| Crystal | Case | Theory | Remark | Vertical ionization potential [eV] | First adiabatic ionization energy [eV] | Electron affinity at the fixed neutral geometry [eV] | EA (adiabatic) [eV] | Anion vertical electron detachment energy (VEDE) [eV] |
|---|---|---|---|---|---|---|---|---|
| gaseous InMeEt | name: ethyl(methyl)indium | CCSD(T)//ωB97X-D3(BJ) | not checked against measurements | 6.66 | 5.77 | 0.89 | 1.34 | 1.54 |